DFT results

Q: What does HSE06 hybrid DFT give for In on Ga's site next to Mn on Ga's site in wurtzite GaN (space group P63mc) (charge 0, spin 2, about Cs symmetry, nucleus: Ga with 4 N at 1.92 to 1.96 Å, 3.22 Å from the atom with the most spin, mean of 2 alike)?
A: The ⁶⁹Ga quadrupolar coupling constant CQ is 3.26 MHz, the quadrupolar asymmetry parameter ηQ is 0.67, the spin-up minus spin-down electron count in the atom's Voronoi cell is 0.012 electrons, the net s-electron spin within the atom's projector augmented-wave sphere is 0.003 electrons, the p-orbital spin population in the atom's PAW sphere is 0.005 electrons and the atomic d spin population ρd (PAW sphere) is 0.003 electrons.